First-principles data

Compound; Symmetry; System; Theory; Calculated widest gap near the Fermi level [eV]; Calculated gap between filled and empty levels [eV]
AsIn2P; I212121; substitutional Hg on the In site (site 2 of 3), 1/16 substitution; HSE06; 0.688; 0.000